Simulation summary

[HSE06] In2Se in C2/m, monoclinic (remark: doubtful: it includes the strain energy of another functional's geometry): energy relative to the Pnnm phase = -41.48 meV/atom